Compound  System  Functional  Wiberg bond index of the Si–C bond to the leaving group  Central Si atomic charge (IAO) [e]  Leaving-carbon IAO charge [e]  Wiberg index of the Si–F bond just formed
intermediate in the aqueous cleavage of the Si-C bond of Si(OH)3-CH3 (a cluster model of a low-k organosilicate) by F⁻  6 further explicit waters, etchant at 1 mol/L, associative path; at this point: adduct  ωB97M-V/SMD//B3LYP-D4  0.76  1.80  -0.92  0.39